* AuGaSe2 (P42/m), As substituting for Se, 1 in 16: DFT (r2SCAN) net magnetic moment of the simulation cell (spin only) 1 μ_B, max. atomic spin moment m<sub>s</sub> 0.309 μ_B